First-principles data

crystal; symmetry; system; functional; remark; result
low-density a-InGaZnO4 model with ρ = 5.24 g·cm⁻³; -; "In atom (bonded to 6 O; 3.02 Å from the defect) at an O vacancy holding two H (charge +2; as one H on metal and a hydroxyl; the missing O was bonded to 2 Ga and 1 Zn; nearest metals Ga at 1.9 Å, Ga at 1.9 Å, Zn at 2.6 Å, In at 3.6 Å and Ga at 3.8 Å)"; LAK on r²SCAN geometries; "such values missed their lab check, which had only other elements; a learned potential made the glass"; ¹¹⁵In NMR quadrupolar coupling parameter C_Q -282 MHz
clean (0001) facet of Ru; -; "reaction SiMe3(NHSiMe3) → hmds* + H* (by N-H scission; SiMe3(NHSiMe3) = hexamethyldisilazane), in-plane cell area 1.01 nm²"; r²SCAN+rVV10; this method missed its lab check on barriers; "activation barrier relative to the adsorbed state 0.93 eV; apparent activation energy relative to the separated reactants -0.14 eV"
Cu(OH)4²⁻ ion in water solution; -; square planar, doublet; B3LYP-D4/C-PCM with no outer waters; -; "O–H bond length for the most positively charged H 0.968 angstrom; zero-point energy (ZPE) 127.8 kJ/mol; Cu–L sym. str. harmonic freq. 432 cm^-1; co-ordination number of the copper centre 4"
freestanding 1T-ZrS2 monolayer with one F adatom; -; -; rev-vdW-DF2; "a shallow level, mostly set by the cell's size; depends on the cell's size; one charge is never the lowest in HSE06 (negative U); such values missed their lab check"; "trap level E_t − E_v (-1/0) 0.20 eV; trap depth E_c − E_t (-1/0) 0.94 eV; absolute (0/-1) transition level (vacuum level = 0) -6.40 eV"
one Ga atom on free-standing monolayer 1T-HfSe2 with one Se vacancy in the upper face; -; where it lands from above, in a periodic sheet of 47 atoms; r²SCAN+rVV10; the spin state depends on the k-mesh; "highest occupied level relative to vacuum on the atom side -4.93 eV; absolute LUMO level on the vacuum scale, atom side -4.81 eV"
bixbyite In2O3; Ia-3, No. 206; Ca on the In site (Ca_In), In site with C2 symmetry, charge state -1, free-carrier scattering neglected, defect concentration 1 × 10²⁰ cm⁻³; r²SCAN + T-matrix and Boltzmann transport; "this method missed its lab check on dopants that give free carriers; the defect's scattering is probably a little low"; "mean phonon scattering rate at 0.5 THz due solely to defect-induced IFC changes 0.0044 ns⁻¹; mean phonon scattering rate at 1 THz due solely to defect-induced IFC changes 0.074 ns⁻¹; mean phonon scattering rate at 1.5 THz due solely to defect-induced IFC changes 0.45 ns⁻¹; mean phonon scattering rate at 2 THz due solely to defect-induced IFC changes 2.0 ns⁻¹; mean phonon scattering rate at 3 THz due solely to defect-induced IFC changes 11 ns⁻¹; mean phonon scattering rate at 4 THz due solely to defect-induced IFC changes 15 ns⁻¹"
clean (110) facet of W; -; "tetrakis(dimethylamido)hafnium adsorbed on a full inhibitor layer of trimethoxy(phenyl)silane (bound by SiPh(OMe)3 → SiC9H13O3* + ½ H2; 1.3 per nm²), less one molecule per cell,, in-plane cell area 1.48 nm²"; optB88-vdW//r²SCAN+rVV10; not checked against measurements; molecular E_ads, negative for exothermic adsorption -2.50 eV
CaF2(111); -; ligand transfer F* + Si(CH3)4 → CH3* + SiF(CH3)3, which hands CH3 to a top Ca atom (originally bonded to 7 F), 1.52 nm² cell; transition-state theory on HSE06-D3(BJ)//r²SCAN+rVV10; "r2SCAN+rVV10 missed its lab check on barriers; a lower path may exist"; "log10 of the unimolecular rate constant in s⁻¹ at 150 °C, adsorbed state to transition state -17.1; log10 of the unimolecular rate constant in s⁻¹ at 250 °C, adsorbed state to transition state -11.4; log10 of the unimolecular rate constant in s⁻¹ at 350 °C, adsorbed state to transition state -7.4"
interstitial Mg in a-Si:H with 10 at.% H; -; E_F at midgap; r²SCAN+rVV10 on r²SCAN geometries; "not checked against measurements; a learned potential made the glass; no lower charge was tried"; equilibrium charge state 0.00 e
CH3C(C)(CH3)NH2(ads) on Co(0001); -; -; optB88-vdW//rev-vdW-DF2; the same calculation in rev-vdW-DF2 missed its lab check; formation energy (gas-phase references: CH4, NH3, H2) 2.69 eV
(001)Si/SiO2 structure (model no. 3); -; "Si atom (bonded to 3 O at 1.62 to 1.64 Å and 1 Si at 2.43 Å; 5.8 Å from the defect's centre; 1.4 Å into the amorphous SiO2 from the interface) at a regular Si-Si bond with added H (charge +1; 1.1 Å into the Si from the interface) in a stack"; r²SCAN ΔSCF on HSE06 geometries; "atoms' shifts narrowly missed their lab check; one small model of the interface; the named bond stays whole, and another breaks; the frozen core made Si's shifts 12% too large in test molecules"; ΔE_B(Si 2p) relative to the same atom in the defect-free system 0.20 eV
Si; -; B substitutional paired with an As substitutional (B_Si–As_Si), ground-state structure at each charge state q; DD-r²SCAN; -; "relaxation volume ΔV_rel of the 0 charge state -15.3 Å^3; formation energy sensitivity to equibiaxial tensile strain in the (001) plane for the defect with charge 0, ∂E_form/∂ε 119 meV/%; strain derivative of the defect formation energy for uniaxial stress along [110] (tensile strain positive), charge state 0, minimum over defect orientations 53 meV/%; dE_f/dε for uniaxial stress ∥ [110] (ε > 0 in tension, q = 0, max. over orientations) 59 meV/%"
clean (110) facet of Mo; -; "reaction Ru(EtCp)2 → Ru(EtCp)* + EtCp* (Ru(EtCp)2 = bis(ethylcyclopentadienyl)ruthenium) at a full inhibitor layer of butanal (bound by butanal → C4H7O* + ½ H2; 5.9 per nm²), less one molecule per cell,, 1.54 nm² supercell, gas pressure 10 Pa"; transition-state theory on rev-vdW-DF2//r²SCAN+rVV10; "not checked against measurements; from a constrained structure, not a true saddle; the final products' energy is unknown; the inhibitors move aside, over an unknown barrier; with estimated vibrations"; "log10 of the net rate per site in s⁻¹ at 150 °C, for this reaction in the absence of competing ones -77.5; log10 of the net rate per site in s⁻¹ at 250 °C, for this reaction in the absence of competing ones -63.0; log10 of the net rate per site in s⁻¹ at 350 °C, for this reaction in the absence of competing ones -53.1"
amorphous In-Zn-O with In:Zn = 1:3; -; "O atom (bonded to 2 In and 2 Zn; 3.01 Å from the defect) at an O vacancy (charge 0; the missing O was bonded to 2 In and 2 Zn; nearest metals In at 1.4 Å, Zn at 2.1 Å, In at 2.7 Å, Zn at 3.2 Å and Zn at 3.3 Å)"; r2SCAN; "not checked against measurements; a learned potential made the glass; includes a lasting rearrangement of the glass; with the core hole its sign may differ"; "initial-state O 1s core-level binding energy shift relative to the O average in the defect-free film 0.29 eV; initial-state O 1s core-level shift (CLS) from the same atom's binding energy in the pristine structure 0.34 eV"
gaseous TiCpH3; -; -; PBE0-D3(BJ); -; "min. d(Ti-C) (central atom–ligand) 2.326 angstrom; maximum centre–ligand Ti–C bond distance 2.338 angstrom; R(Ti-H), central atom-ligand 1.710 angstrom; intrinsic atomic orbital (IAO) charge of the central Ti atom 1.15 e; atoms-in-molecules (AIM) charge of the central Ti atom 1.84 e"
a-Al2O3/a-SiO2 interface with a nearby oxygen vacancy; -; 6.1 Å into the amorphous SiO2 from interface 1, total charge 0, reaction: among the atoms of Si-Si + H2, a step that breaks H-H and forms Si-H and Si-H; RPBE; "one path at one site in one model; a more direct path may be much lower; may include a change elsewhere in the stack; not checked against measurements"; "barrier for the forward reaction 1.22 eV; reverse barrier 3.77 eV"